{"compound": "MgCs₂GeTe₄", "space_group": "#121", "method": "r2SCAN+SOC", "electronic band gap at the r2SCAN+SOC level [eV]": 0.94}
{"compound": "SnSr₂O₄", "space_group": "#55", "method": "r2SCAN shifted to the HSE06 gap", "refractive index n (λ → ∞)": 1.88, "high-frequency dielectric constant ε_∞": 3.52, "index of refraction at 589 nm": 1.91, "optical birefringence (λ → ∞)": 0.044, "birefringence at 589 nm": 0.047, "Abbe's number": 36}
{"compound": "CrYTlCl₆", "space_group": "#5", "method": "r2SCAN+U+rVV10", "Cr spin moment magnitude (with SOC) [Bohr magnetons]": 3.46, "spin contribution to the total magnetic moment with SOC [μB per formula unit]": 4.00}
{"compound": "ordered In₀.₅Ga₀.₅S", "space_group": "#140", "method": "r2SCAN", "worst-axis ρ_0λ [×10⁻¹⁶ Ω m²]": 619}
{"compound": "Zn₆CaSi₂", "space_group": "#123", "method": "r2SCAN", "N(E_F) [per eV per atom]": 0.24}
{"compound": "NiLa₂Si₂", "space_group": "#12", "method": "r2SCAN", "shear modulus [GPa]": 40.1, "elastic modulus [GPa]": 101, "Poisson ratio": 0.27, "density ρ [g/cm³]": 5.81, "hydrostatic bulk modulus [GPa]": 71.0, "Ranganathan–Ostoja-Starzewski anisotropy index": 0.29}
{"compound": "Zn₂TlCs₂F₇", "space_group": "#139", "method": "r2SCAN", "EFG tensor eigenvalue V_zz for Zn [×10²¹ V/m²]": -3.09, "EFG asymmetry parameter η at the Zn site": 0.00, "Zn quadrupolar coupling constant C_Q (absolute value) [MHz]": 9.11, "position of the highest-frequency peak in the zinc NQR spectrum [MHz]": 2.73}
{"compound": "SrVO(PO4)", "space_group": "C2/c", "method": "r2SCAN+U", "mean atomic volume [Å3/atom]": 12.2}
{"compound": "In₃Au₃Ba", "space_group": "#59", "method": "r2SCAN", "Bader partial charge averaged over Ba sites [e]": 1.33, "Bader partial charge averaged over Au sites [e]": -0.91, "Bader partial charge averaged over In sites [e]": 0.47}
{"compound": "Pd₂La₂AsP", "space_group": "#187", "method": "r2SCAN", "wavelength at the reflectance minimum [nm]": 430, "reflectivity at the dip wavelength [%]": 38}
{"compound": "YbCu4Ag", "space_group": "F-43m", "method": "r2SCAN", "unscreened Drude plasma frequency ħω_p [eV]": 4.37, "position of the lowest plasmon resonance [eV]": 9.90, "localized surface plasmon resonance quality factor −ε_1/ε_2 at 633 nm": 0.52, "solar-weighted absorptance of an optically thick sample [%]": 33, "visible light transmittance of a 10 nm film [%]": 34, "average interband ε₂ between 800 and 2500 nm": 42}
{"compound": "Y4Mg2C", "space_group": "Cmmm", "method": "r2SCAN", "absorption cross section per unit volume of a small sphere in water from 400 to 700 nm [μm²/μm³]": 21, "absorption cross section per unit volume of a small sphere in water from 700 to 1350 nm [μm²/μm³]": 6.1}
{"compound": "ZrTi5Al3", "space_group": "P63/mcm", "method": "r2SCAN", "partial DOS of Zr 4d states at E_F per eV and Zr atom": 0.90, "partial DOS of Ti 3d states at E_F per eV and Ti atom": 1.41, "partial DOS of Al 3p states at E_F per eV and Al atom": 0.19}
{"compound": "LuAgRb₂F₆", "space_group": "#225", "method": "r2SCAN", "ΔE_hull [meV atom⁻¹]": 33, "crystal binding energy relative to isolated atoms [eV atom⁻¹]": 4.57, "density ρ [g/cm³]": 5.12}
{"compound": "InCo₂La₂", "space_group": "#65", "method": "r2SCAN", "first-neighbor distance r(Co–Co) [Å]": 2.26, "shortest Co–In bond length [Å]": 3.05, "shortest La–Co bond length [Å]": 3.06}
{"compound": "AlScBa₂Se₅", "space_group": "#36", "method": "r2SCAN+rVV10", "formation energy [eV atom⁻¹]": -1.96}